First-principles data

crystal & space group & case & method & remark & result \\
\hline
rhombohedral YIn2GaO6 & R3 & - & MACE-MPA-0 (machine-learned potential) & - & elastic stiffness coefficient c44 56.09 GPa; isotropic Poisson ratio (VRH) 0.324; longitudinal wave speed c_L in a polycrystal 5.950 km s⁻¹; isotropic aggregate V_S 3.033 km s⁻¹; Debye temperature from elastic constants 433.2 K \\
tetragonal Mg2YCP & P4mm & - & PET-OMAD-S (machine-learned potential) & - & elastic stiffness coefficient c44 53.00 GPa; isotropic Poisson ratio (VRH) 0.236; longitudinal wave speed c_L in a polycrystal 6.594 km s⁻¹; isotropic aggregate V_S 3.875 km s⁻¹; Debye temperature from elastic constants 489.9 K \\
B2 MgAu & - & - & DFT-PBEsol & - & elastic stiffness coefficient c44 58.19 GPa \\
trigonal MgCd3Zn4O8 & P3m1 & - & MACE-MPA-0 (machine-learned potential) & - & elastic stiffness coefficient c44 22.31 GPa \\
tetragonal Fe6CoNi5 & P4/mmm & - & MEAM (force field) & - & elastic stiffness coefficient c44 84.21 GPa \\
trigonal ordered GaP0.5As0.5 & P3m1 & cell parameters taken from In2PAs & GFN1-xTB (tight binding) & - & elastic stiffness coefficient c44 23.49 GPa; isotropic Poisson ratio (VRH) 0.142; longitudinal wave speed c_L in a polycrystal 4.093 km s⁻¹; isotropic aggregate V_S 2.644 km s⁻¹; Debye temperature from elastic constants 287.1 K \\
trigonal Cd6SSe2Te3 & P3m1 & - & PET-OMat-S (machine-learned potential) & - & elastic stiffness coefficient c44 12.19 GPa; isotropic Poisson ratio (VRH) 0.341; longitudinal wave speed c_L in a polycrystal 3.313 km s⁻¹; isotropic aggregate V_S 1.628 km s⁻¹; Debye temperature from elastic constants 170.8 K \\
rhombohedral ordered InP0.25As0.75 & R3m & - & DFT-PBEsol & - & elastic stiffness coefficient c44 24.35 GPa; isotropic Poisson ratio (VRH) 0.294; Vickers hardness (empirical model) 4.180 GPa; longitudinal wave speed c_L in a polycrystal 4.196 km s⁻¹; isotropic aggregate V_S 2.265 km s⁻¹; Debye temperature from elastic constants 249.4 K \\
rhombohedral ordered AlP0.6As0.4 & R3m & - & PET-OMAD-S (machine-learned potential) & - & elastic stiffness coefficient c44 34.56 GPa; isotropic Poisson ratio (VRH) 0.281; Vickers hardness (empirical model) 5.960 GPa; longitudinal wave speed c_L in a polycrystal 6.650 km s⁻¹; isotropic aggregate V_S 3.670 km s⁻¹; Debye temperature from elastic constants 438.5 K \\
rhombohedral RbBiF4 & R-3m & - & SevenNet-l3i5 (machine-learned potential) & - & elastic stiffness coefficient c44 19.23 GPa; isotropic Poisson ratio (VRH) 0.310; longitudinal wave speed c_L in a polycrystal 3.506 km s⁻¹; isotropic aggregate V_S 1.840 km s⁻¹; Debye temperature from elastic constants 230.1 K \\
trigonal CdZn2O3 & P3m1 & - & DFT-PBEsol & doubtful & elastic stiffness coefficient c44 21.36 GPa; isotropic Poisson ratio (VRH) 0.395; longitudinal wave speed c_L in a polycrystal 5.146 km s⁻¹; isotropic aggregate V_S 2.145 km s⁻¹; Debye temperature from elastic constants 306.6 K \\
tetragonal Pb2Sn2SeTe3 & P4/mmm & - & MACE-MPA-0 (machine-learned potential) & - & elastic stiffness coefficient c44 11.70 GPa \\
rhombohedral Li3Zr2Ir3B & R3m & - & PET-OMAD-S (machine-learned potential) & - & elastic stiffness coefficient c44 36.94 GPa \\
trigonal Cs2HfZrBr6 & P-3m1 & - & PET-OMat-S (machine-learned potential) & - & elastic stiffness coefficient c44 8.07 GPa; isotropic Poisson ratio (VRH) 0.267; longitudinal wave speed c_L in a polycrystal 2.292 km s⁻¹; isotropic aggregate V_S 1.292 km s⁻¹; Debye temperature from elastic constants 130.9 K \\
rhombohedral Hf2Nb2CrC5 & R3m & - & SevenNet-l3i5 (machine-learned potential) & - & elastic stiffness coefficient c44 173.4 GPa; isotropic Poisson ratio (VRH) 0.254; longitudinal wave speed c_L in a polycrystal 6.893 km s⁻¹; isotropic aggregate V_S 3.959 km s⁻¹; Debye temperature from elastic constants 583.1 K \\
trigonal Al2PBi & P3m1 & - & PET-OMat-S (machine-learned potential) & - & elastic stiffness coefficient c44 24.72 GPa \\